DFT results

When Cs2CaNiCl6 (R-3m) is calculated with r2SCAN+U+rVV10, the net magnetization is 0.00 μB per atom.
When Fr2CuAsCl6 (Fm-3m) is calculated with r2SCAN+rVV10 shifted to the HSE06 gap, the α_direct at λ = 589 nm is 0.00 per μm and the ideal solar cell efficiency for a 0.5 μm thick absorber with direct absorption only is 3.7 %.
When Ni5Pt7 (Pmmm, #47) is calculated with r2SCAN, the magnetization is 0.45 T and the spin polarization at E_F is -43 %.
We ran r2SCAN on YNiAuIn (F-43m, #216) and found that its average net Bader charge per Y atom is 1.69 e, its average net Bader charge per Ni atom is -0.65 e, its average net Bader charge per Au atom is -1.26 e and its average net Bader charge per In atom is 0.22 e.
When Y6BSe5 (C2/m, #12) is calculated with r2SCAN, the DOS at the Fermi level is 0.38 per eV per atom.
When Ba2CaBi2 (Ibam, #72) is calculated with r2SCAN+rVV10, the calculated direct band gap with SOC is 0.59 eV.
When Mg2IrPd (P4/mmm) is calculated with r2SCAN, the optical dielectric constant (real part, 633 nm) is -11 and the imaginary dielectric function ε_2(633 nm) is 22.
We ran r2SCAN+U on NaV2O4 (C2/c) and found that its Curie transition temperature is 78 K, its mean-field critical temperature is 707 K, its Weiss constant θ is 707 K and its magnon bandwidth W is 488 meV. In experiments on NaV2O4 (CaFe2O4 type, Pnma), the Curie-Weiss temperature is 96 K (single crystal, Curie-Weiss fit above 180 K, field 5.87 T in ab plane, 23Na NMR Knight shift).
When K2Sn(NH2)6 (R-3, #148) is calculated with r2SCAN shifted to the HSE06 gap, the optical absorption edge at 1 μm⁻¹ (direct transitions only) is 4.18 eV, the calculated optical absorption onset relative to E_g is 0.34 eV, the optical absorption edge at 10 μm⁻¹ (direct transitions only) is 5.37 eV, the α_direct at λ = 589 nm is 0.00 per μm and the ideal solar cell efficiency for a 0.5 μm thick absorber with direct absorption only is 0.0 %.
When Ca2MgAg3Zn4 (P-4m2, #115) is calculated with r2SCAN, the 4d orbital population per Ag atom (occupied states) is 9.9, the E_F-referenced center of mass of the occupied Ag 4d partial DOS is -5.28 eV, the 3d orbital population per Zn atom (occupied states) is 10 and the E_F-referenced center of mass of the occupied Zn 3d partial DOS is -7.53 eV.
When Ra2LuReO6 (Fm-3m, #225) is calculated with r2SCAN, the d_NN(Re–O) is 1.98 Å, the d_NN(Lu–O) is 2.22 Å and the d_NN(Ra–O) is 2.97 Å.
When Zr2NiAl (P21/m) is calculated with r2SCAN, the average volume of zirconium atoms by Bader partitioning is 16.3 Å^3, the average volume of nickel atoms by Bader partitioning is 20.3 Å^3 and the average volume of aluminum atoms by Bader partitioning is 17.7 Å^3.
When Th3Sb4 (I-43d) is calculated with r2SCAN+rVV10, the electron effective mass is 0.31 m_0.
We ran r2SCAN on CrSiSe2F (P4/mmm) and found that its optical dielectric constant (real part, 633 nm) is -1.4 and its imaginary dielectric function ε_2(633 nm) is 4.9.
We ran r2SCAN on MgZr2Pt2 (P4/mbm) and found that its N(E_F) including spin-orbit coupling is 0.59 per eV per atom and its atomization energy per atom with SOC is 5.60 eV/atom.
We ran r2SCAN on Y8C3Se3S (R-3m) and found that its bulk modulus B_0 is 92 GPa.
When Rb2Pb2Ti2O7 (P-3m1, #164) is calculated with r2SCAN, the 4p orbital population per Rb atom (occupied states) is 6.0, the mean energy of the filled rubidium 4p states measured from the valence band edge is -8.91 eV, the 6s orbital population per Pb atom (occupied states) is 1.6, the mean energy of the filled lead 6s states measured from the valence band edge is -5.30 eV, the 6p orbital population per Pb atom (occupied states) is 1.2 and the mean energy of the filled lead 6p states measured from the valence band edge is -2.08 eV.
We ran r2SCAN on CuPd5Se8 (F-43m) and found that its optical dielectric constant (real part, 633 nm) is -4.1 and its imaginary dielectric function ε_2(633 nm) is 20.
We ran r2SCAN on SrAg2GeSeS3 (P1) and found that its electron effective mass is 0.27 m_0.
We ran r2SCAN on Rb2ReH9 (P-62m, #189) and found that its C11 is 28.0 GPa, its C12 is 14.5 GPa, its C13 is 11.8 GPa, its C33 is 25.0 GPa and its C44 is 8.1 GPa.
We ran r2SCAN on YAl6Si18O2N30 (P1) and found that its average volume of yttrium atoms by Bader partitioning is 12.6 Å^3, its average volume of aluminum atoms by Bader partitioning is 3.6 Å^3, its average volume of silicon atoms by Bader partitioning is 3.2 Å^3, its average volume of oxygen atoms by Bader partitioning is 13.6 Å^3 and its average volume of nitrogen atoms by Bader partitioning is 16.4 Å^3.
We ran r2SCAN+rVV10 on RbPuGeSe3 (P2_1/m, #11) and found that its abs(m_spin) on Pu (SOC) is 4.63 Bohr magnetons and its net spin magnetic moment including spin–orbit interaction is 4.86 μB per formula unit.
When HgCdS2 (P3m1, #156) is calculated with HSE06, the calculated smallest direct gap is 1.18 eV, the calculated band gap with SOC is 1.16 eV and the calculated direct band gap with SOC is 1.16 eV.
When Cs3Hg2F7 (I4/mmm, #139) is calculated with r2SCAN, the 5p orbital population per Cs atom (occupied states) is 6.0, the mean energy of the filled cesium 5p states measured from the valence band edge is -6.26 eV, the 5d orbital population per Hg atom (occupied states) is 9.9, the mean energy of the filled mercury 5d states measured from the valence band edge is -4.32 eV, the 2p orbital population per F atom (occupied states) is 5.8 and the mean energy of the filled fluorine 2p states measured from the valence band edge is -2.46 eV.